First-principles data

| Compound | Space group | System | Functional | Harmonic wavenumber for a supercell of 64 lattice sites with single-k-point sampling [cm^-1] |
|---|---|---|---|---|
| diamond cubic silicon | #227 | substitutional palladium paired with an interstitial hydrogen atom, charge 0, C1 symmetry, local vibrational mode: the highest of 2, mainly a stretch of Pd-H | RPBE at r2SCAN's lattice | 1565 |